Relaxed structures from a DFT study of these cases:
- a large monolayer island on the (10-10) surface of Co (P63/mmc); unreconstructed
- the step along [-12-10] on the (10-10) surface of Co (P63/mmc); unreconstructed, one layer high
- the step along [0001] on the (10-10) surface of Co (P63/mmc); unreconstructed, one layer high

They can include metastable forms, forms that only their symmetry keeps from distorting, and reference structures, such as a clean host or a free molecule. Many lattices were held, and may come from another functional.

A slab (34 Co atoms, net moment 55 μB), relaxed in PBEsol:
34
Lattice="2.4539 0 0 1.2269 8.2015 0 0 0 28.6" pbc="T T F"
Co 2.454 7.323 6.084
Co 1.227 5.243 6.243
Co 1.227 2.971 7.024
Co 2.454 0.885 7.166
Co 1.227 6.776 8.051
Co 2.454 4.69 8.241
Co 2.454 2.42 9.07
Co 1.227 0.335 9.224
Co 2.454 6.248 10.116
Co 1.227 4.151 10.288
Co 1.227 1.87 11.127
Co 1.227 7.98 11.296
Co 1.227 5.698 12.164
Co 2.454 3.599 12.337
Co 2.454 1.32 13.187
Co 2.454 7.431 13.357
Co 2.454 5.15 14.214
Co 1.227 3.051 14.386
Co 1.227 0.771 15.243
Co 1.227 6.882 15.413
Co 1.227 4.603 16.263
Co 2.454 2.504 16.436
Co 2.454 0.221 17.304
Co 2.454 6.332 17.473
Co 2.454 4.051 18.312
Co 1.227 1.954 18.484
Co 2.454 7.867 19.376
Co 1.227 5.781 19.53
Co 1.227 3.512 20.359
Co 2.454 1.425 20.549
Co 1.227 7.317 21.434
Co 2.454 5.23 21.576
Co 2.454 2.958 22.357
Co 1.227 0.879 22.516

A slab (8 Co atoms, net moment 13.3 μB), relaxed in PBEsol:
8
Lattice="2.4539 0 0 0 3.9607 0 0 0 19.1" pbc="T T F"
Co 1.227 2.971 6.089
Co 0 0.99 6.703
Co 0 2.971 8.137
Co 1.227 0.99 8.827
Co 1.227 2.971 10.273
Co 0 0.99 10.963
Co 0 2.971 12.397
Co 1.227 0.99 13.011

A slab (12 Co atoms, net moment 19.6 μB), relaxed in PBEsol:
12
Lattice="2.4539 0 0 0 3.9607 0 0 0 23.3" pbc="T T F"
Co 1.227 2.971 6.062
Co 0 0.99 6.678
Co 0 2.971 8.11
Co 1.227 0.99 8.806
Co 1.227 2.971 10.239
Co 0 0.99 10.939
Co 0 2.971 12.361
Co 1.227 0.99 13.061
Co 1.227 2.971 14.494
Co 0 0.99 15.19
Co 0 2.971 16.622
Co 1.227 0.99 17.238

A slab (14 Co atoms, net moment 22.7 μB), relaxed in PBEsol:
14
Lattice="2.4539 0 0 0 3.9607 0 0 0 25.5" pbc="T T F"
Co 1.227 2.971 6.099
Co 0 0.99 6.716
Co 0 2.971 8.147
Co 1.227 0.99 8.845
Co 1.227 2.971 10.276
Co 0 0.99 10.976
Co 0 2.971 12.397
Co 1.227 0.99 13.103
Co 1.227 2.971 14.524
Co 0 0.99 15.224
Co 0 2.971 16.655
Co 1.227 0.99 17.353
Co 1.227 2.971 18.784
Co 0 0.99 19.401

A slab (16 Co atoms, net moment 25.9 μB), relaxed in PBEsol:
16
Lattice="2.4539 0 0 0 3.9607 0 0 0 27.6" pbc="T T F"
Co 1.227 2.971 6.086
Co 0 0.99 6.703
Co 0 2.971 8.134
Co 1.227 0.99 8.831
Co 1.227 2.971 10.263
Co 0 0.99 10.963
Co 0 2.971 12.384
Co 1.227 0.99 13.09
Co 1.227 2.971 14.51
Co 0 0.99 15.216
Co 0 2.971 16.637
Co 1.227 0.99 17.337
Co 1.227 2.971 18.769
Co 0 0.99 19.466
Co 0 2.971 20.897
Co 1.227 0.99 21.514

A slab (18 Co atoms, net moment 29 μB), relaxed in PBEsol:
18
Lattice="2.4539 0 0 0 3.9607 0 0 0 29.7" pbc="T T F"
Co 1.227 2.971 6.073
Co 0 0.99 6.69
Co 0 2.971 8.121
Co 1.227 0.99 8.819
Co 1.227 2.971 10.251
Co 0 0.99 10.951
Co 0 2.971 12.372
Co 1.227 0.99 13.078
Co 1.227 2.971 14.497
Co 0 0.99 15.203
Co 0 2.971 16.622
Co 1.227 0.99 17.328
Co 1.227 2.971 18.749
Co 0 0.99 19.449
Co 0 2.971 20.881
Co 1.227 0.99 21.579
Co 1.227 2.971 23.01
Co 0 0.99 23.627

A slab (20 Co atoms, net moment 32.2 μB), relaxed in PBEsol:
20
Lattice="2.4539 0 0 0 3.9607 0 0 0 31.8" pbc="T T F"
Co 1.227 2.971 6.058
Co 0 0.99 6.676
Co 0 2.971 8.107
Co 1.227 0.99 8.805
Co 1.227 2.971 10.237
Co 0 0.99 10.937
Co 0 2.971 12.358
Co 1.227 0.99 13.064
Co 1.227 2.971 14.484
Co 0 0.99 15.19
Co 0 2.971 16.61
Co 1.227 0.99 17.316
Co 1.227 2.971 18.736
Co 0 0.99 19.442
Co 0 2.971 20.863
Co 1.227 0.99 21.563
Co 1.227 2.971 22.995
Co 0 0.99 23.693
Co 0 2.971 25.124
Co 1.227 0.99 25.742

A slab (22 Co atoms, net moment 35.4 μB), relaxed in PBEsol:
22
Lattice="2.4539 0 0 0 3.9607 0 0 0 34" pbc="T T F"
Co 1.227 2.971 6.096
Co 0 0.99 6.713
Co 0 2.971 8.144
Co 1.227 0.99 8.842
Co 1.227 2.971 10.274
Co 0 0.99 10.974
Co 0 2.971 12.394
Co 1.227 0.99 13.102
Co 1.227 2.971 14.52
Co 0 0.99 15.228
Co 0 2.971 16.646
Co 1.227 0.99 17.354
Co 1.227 2.971 18.772
Co 0 0.99 19.48
Co 0 2.971 20.898
Co 1.227 0.99 21.606
Co 1.227 2.971 23.026
Co 0 0.99 23.726
Co 0 2.971 25.158
Co 1.227 0.99 25.856
Co 1.227 2.971 27.287
Co 0 0.99 27.904

A slab (24 Co atoms, net moment 38.5 μB), relaxed in PBEsol:
24
Lattice="2.4539 0 0 0 3.9607 0 0 0 36.1" pbc="T T F"
Co 1.227 2.971 6.078
Co 0 0.99 6.695
Co 0 2.971 8.126
Co 1.227 0.99 8.824
Co 1.227 2.971 10.256
Co 0 0.99 10.958
Co 0 2.971 12.378
Co 1.227 0.99 13.086
Co 1.227 2.971 14.505
Co 0 0.99 15.214
Co 0 2.971 16.632
Co 1.227 0.99 17.341
Co 1.227 2.971 18.759
Co 0 0.99 19.468
Co 0 2.971 20.886
Co 1.227 0.99 21.595
Co 1.227 2.971 23.014
Co 0 0.99 23.722
Co 0 2.971 25.142
Co 1.227 0.99 25.844
Co 1.227 2.971 27.276
Co 0 0.99 27.974
Co 0 2.971 29.405
Co 1.227 0.99 30.022

A slab (24 Co atoms, net moment 39.3 μB), relaxed in PBEsol:
24
Lattice="2.4539 0 0 1.2269 8.2015 0 0 0 23.5" pbc="T T F"
Co 2.454 0.488 6.117
Co 2.454 6.618 6.265
Co 2.454 4.345 7.038
Co 1.227 2.255 7.188
Co 2.454 8.139 8.083
Co 1.227 6.053 8.265
Co 1.227 3.785 9.081
Co 2.454 1.699 9.241
Co 1.227 7.608 10.142
Co 2.454 5.514 10.31
Co 2.454 3.237 11.138
Co 1.227 1.144 11.306
Co 2.454 7.057 12.194
Co 1.227 4.964 12.362
Co 1.227 2.688 13.19
Co 2.454 0.594 13.358
Co 1.227 6.502 14.259
Co 2.454 4.417 14.419
Co 2.454 2.148 15.235
Co 1.227 0.062 15.417
Co 2.454 5.947 16.312
Co 1.227 3.857 16.462
Co 1.227 1.583 17.235
Co 1.227 7.714 17.383

A slab (34 Co atoms, net moment 55.3 μB), relaxed in PBEsol:
34
Lattice="2.4539 0 0 1.2269 8.2015 0 0 0 29.6" pbc="T T F"
Co 2.454 5.41 6.219
Co 1.227 1.031 7.079
Co 1.227 7.167 7.184
Co 1.227 4.845 8.091
Co 2.454 2.796 8.174
Co 2.454 0.521 9.063
Co 2.454 6.619 9.242
Co 2.454 4.336 10.135
Co 1.227 2.245 10.239
Co 2.454 8.162 11.122
Co 1.227 6.069 11.305
Co 1.227 3.779 12.158
Co 2.454 1.691 12.31
Co 1.227 7.612 13.174
Co 2.454 5.516 13.348
Co 2.454 3.233 14.205
Co 1.227 1.139 14.368
Co 2.454 7.063 15.232
Co 1.227 4.968 15.395
Co 1.227 2.686 16.252
Co 2.454 0.59 16.426
Co 1.227 6.511 17.29
Co 2.454 4.422 17.442
Co 2.454 2.132 18.295
Co 1.227 0.039 18.478
Co 2.454 5.956 19.361
Co 1.227 3.865 19.465
Co 1.227 1.583 20.358
Co 1.227 7.681 20.537
Co 1.227 5.406 21.426
Co 2.454 3.357 21.509
Co 2.454 1.034 22.416
Co 2.454 7.171 22.521
Co 1.227 2.792 23.381

A slab (24 Co atoms, net moment 39.6 μB), relaxed in PBEsol:
24
Lattice="2.4539 0 0 1.2269 8.2015 0 0 0 24.5" pbc="T T F"
Co 1.227 6.772 6.229
Co 2.454 2.388 7.093
Co 1.227 0.324 7.196
Co 2.454 6.199 8.099
Co 1.227 4.154 8.187
Co 1.227 1.883 9.078
Co 1.227 7.976 9.25
Co 1.227 5.698 10.149
Co 2.454 3.611 10.253
Co 2.454 1.322 11.134
Co 2.454 7.431 11.317
Co 2.454 5.145 12.182
Co 1.227 3.057 12.318
Co 1.227 0.771 13.183
Co 1.227 6.879 13.366
Co 1.227 4.59 14.247
Co 2.454 2.504 14.351
Co 2.454 0.225 15.25
Co 2.454 6.318 15.422
Co 2.454 4.048 16.313
Co 1.227 2.003 16.401
Co 2.454 7.877 17.304
Co 1.227 5.814 17.407
Co 2.454 1.43 18.271

A slab (50 Co atoms, net moment 80.8 μB), relaxed in PBEsol:
50
Lattice="2.4539 0 0 1.2269 12.0706 0 0 0 29.1" pbc="T T F"
Co 2.454 8.554 6.108
Co 1.227 6.503 6.427
Co 1.227 0.378 6.781
Co 1.227 10.394 7.048
Co 1.227 4.305 7.391
Co 2.454 2.233 7.709
Co 1.227 8.174 8.111
Co 2.454 6.112 8.464
Co 2.454 0.022 8.796
Co 2.454 10.025 9.139
Co 2.454 3.929 9.474
Co 1.227 1.859 9.811
Co 2.454 7.829 10.209
Co 1.227 5.748 10.547
Co 2.454 11.722 10.892
Co 1.227 9.654 11.245
Co 1.227 3.545 11.573
Co 2.454 1.478 11.921
Co 1.227 7.448 12.291
Co 2.454 5.371 12.632
Co 1.227 11.351 12.988
Co 2.454 9.276 13.336
Co 2.454 3.175 13.669
Co 1.227 1.103 14.022
Co 2.454 7.072 14.378
Co 1.227 4.999 14.722
Co 2.454 10.968 15.078
Co 1.227 8.896 15.431
Co 1.227 2.795 15.764
Co 2.454 0.72 16.112
Co 1.227 6.7 16.468
Co 2.454 4.623 16.809
Co 1.227 10.593 17.179
Co 2.454 8.525 17.527
Co 2.454 2.417 17.855
Co 1.227 0.348 18.208
Co 2.454 6.323 18.553
Co 1.227 4.241 18.891
Co 2.454 10.212 19.289
Co 1.227 8.142 19.626
Co 1.227 2.046 19.961
Co 1.227 12.049 20.304
Co 1.227 5.958 20.636
Co 2.454 3.897 20.989
Co 1.227 9.837 21.391
Co 2.454 7.765 21.709
Co 2.454 1.677 22.052
Co 2.454 11.693 22.319
Co 2.454 5.568 22.673
Co 1.227 3.517 22.992
